DFT results

ScCuOS(100) slab in #129, thickness t = 14.4 Å by DFT-LDA (remark: doubtful: the cells may differ in a second way, such as a distortion that only some of them made, so their differences needn't come from the stated change) -> valence band maximum below the vacuum level 4.5 eV
Co2PtPd in P4/nmm, (100) surface, 4.0 Å film by GAM -> electronic density of states near the Fermi level (within about 0.2 eV) 1.292 states/eV per atom, spin polarization near E_F -74.39 %, highest spin magnetic moment among all atomic sites 2.186 μB
ZrRuIrAl in #216 by PBEsol+DMFT -> maximum PM-phase persistent d-shell moment 0.037 μB, largest unscreened (instantaneous) d-shell local moment 1.418 μB
Nb₄Ru₄C₃N in #107 by PET-OMat-S (machine-learned potential) -> max. Γ phonon freq. (computed cell) 660.4 cm⁻¹